Y2ScGe2 (Immm) by DFT (r2SCAN) => ρ_calc 5.27 g/cm^3, energy relative to competing phases 88 meV atom⁻¹, cohesive energy Ec 4.88 eV per atom, DOS at EF 0.42 per eV per atom
GdMg2 (P6/mmm) by DFT-PBE => ρ_calc 4.30 g/cm^3, energy relative to competing phases 13 meV atom⁻¹, cohesive energy Ec 2.31 eV per atom, DOS at EF 0.76 per eV per atom
silver bismuth tetraiodide (P2/m) by r2SCAN+rVV10 => ρ_calc 6.03 g/cm^3, energy relative to competing phases 17 meV atom⁻¹, cohesive energy Ec 2.34 eV per atom
RbGd2CuSe4 (Cmcm) by r2SCAN+rVV10 => ρ_calc 6.12 g/cm^3, energy relative to competing phases -25 meV atom⁻¹, cohesive energy Ec 4.79 eV per atom
MgCdMnTe3 (P3m1) by DFT (r2SCAN) => ρ_calc 4.74 g/cm^3, energy relative to competing phases 5 meV atom⁻¹, cohesive energy Ec 2.87 eV per atom
ZrCo2Si2 (I4/mmm) by DFT-PBE => ρ_calc 6.50 g/cm^3, energy relative to competing phases -39 meV atom⁻¹, cohesive energy Ec 5.88 eV per atom, DOS at EF 0.50 per eV per atom
RbF (Pm-3m) by DFT (r2SCAN) => ρ_calc 4.51 g/cm^3, cohesive energy Ec 3.63 eV per atom [experiment: RbF (NaCl structure, Fm-3m): cohesive energy = 3.8 eV per atom; RbF (halite type, Fm-3m): density = 3.86 g/cm³]
K2Be5H12 (P1), non-spin-polarized by DFT (r2SCAN) => ρ_calc 1.09 g/cm^3, cohesive energy Ec 2.77 eV per atom